Calculated properties

According to r2SCAN+rVV10 shifted to the HSE06 gap, C9H14ClNO4S2 [P-1] has a refractive index at long wavelengths of 1.73, an electronic permittivity of 2.99, a refractive index at 589 nm of 1.76, a birefringence at long wavelengths of 0.220, a birefringence at 589 nm of 0.245 and a Abbe number of 32.